{"compound": "RuCo3Si4 (ruthenium cobalt silicide)", "space_group": "R3", "system": "+2% biaxial strain in the (0001) plane, other dimensions held", "method": "PBE", "net moment [μB/atom]": 0.12}